{"formula": "ordered Al0.25In0.75Se", "sg": "P1", "case": "P1 order with 50% unlike pairs", "xc": "r²SCAN+D3(BJ)", "volume [Å^3/atom]": 28.3}
{"formula": "NaTaF6", "sg": "P42/mcm", "xc": "PBEsol", "volume [Å^3/atom]": 14.1}
{"formula": "InGaAsSb", "sg": "P3m1", "xc": "SCAN", "volume [Å^3/atom]": 28.4}
{"formula": "AcCd2BiO6", "sg": "R3", "case": "R3 order with 40% unlike pairs", "xc": "r2SCAN", "volume [Å^3/atom]": 15.0}
{"formula": "CFN", "sg": "Pmmn", "xc": "rev-vdW-DF2", "volume [Å^3/atom]": 16.9}
{"formula": "Sc4Hf2TlIn", "sg": "P4/mmm", "case": "-0.75% biaxial strain in the (001) plane", "xc": "PBEsol", "volume [Å^3/atom]": 22.0}
{"formula": "LaAlBi2", "sg": "P6/mmm", "xc": "r2SCAN", "volume [Å^3/atom]": 30.0}
{"formula": "Ba2GaNbO6", "sg": "P4/mmm", "xc": "MACE-MPA-0 (machine-learned potential)", "volume [Å^3/atom]": 13.9}
{"formula": "ZrNbAg12Sb2", "sg": "I4/mmm", "xc": "r2SCAN", "volume [Å^3/atom]": 18.9}
{"formula": "Y2NiGa", "sg": "P4/mmm", "xc": "r2SCAN", "volume [Å^3/atom]": 21.0}
{"formula": "HgGeBi2", "sg": "I-42d", "case": "-1.6% uniaxial strain along [110]", "xc": "r2SCAN", "volume [Å^3/atom]": 34.9}
{"formula": "LaCo4Si", "sg": "Cmmm", "xc": "PBEsol", "volume [Å^3/atom]": 13.7}